{"formula": "a-SiO2 surface, OH coverage 4.1 nm⁻²", "case": "reaction O-H* + O-Sb(OEt)2* → (O)2Sb(OEt)* + EtOH (later ligand exchange; following O-H* + Sb(OEt)3 → O-Sb(OEt)2* + EtOH; the grafted Sb is bonded to one O of the surface), surface supercell of 1.45 nm²", "xc": "RPBE//r²SCAN+rVV10", "remark": "r2SCAN+rVV10 missed its lab check on barriers; one patch of a glass that a learned potential made", "activation energy [eV]": 0.31, "reverse barrier from the adsorbed products [eV]": 0.04, "overall reaction barrier, maximum energy rise from any state to a subsequent state, including product desorption [eV]": 0.31}
{"formula": "bare Ge(100), with buckled dimers (p(2×2))", "case": "etch step (*Ge)2(*GeI)GeI → the surface without it + GeI2(g) (GeI2 leaving, with its neighbour's I; once the site has reacted with 1 I2), 1.28 nm² cell", "xc": "HSE06-D3(BJ)//r²SCAN+rVV10", "remark": "r2SCAN+rVV10 missed its lab check on barriers; a structure isn't fully relaxed; for the first to leave a perfect terrace; the products lie above the transition state; the saddle covers only part of the step", "activation energy [eV]": 1.70}